DFT (PBEsol) gives LaMgNS in P4/mmm, No. 123 a bulk modulus B of 98 GPa.

rVV10 gives Ge2Bi2S2Te3 in R3m a bulk modulus B of 34 GPa.

DFT (PBEsol) predicts that PtCa2Se in P4/mmm, No. 123 has a bulk modulus B of 55 GPa.

PET-OMat-S (machine-learned potential) gives ordered Zr0.5Ti1.5Pd in Amm2, No. 38 a bulk modulus B of 127 GPa.